Simulation summary

Q: What does DFT-PBEsol give for AgBaIrH6 [F-43m]?
A: The formation energy is -0.3 eV/atom.

Task: estimate the DFT-HSE06 result for CsSnGaF6 [P1].
Answer: formation energy -2.7 eV/atom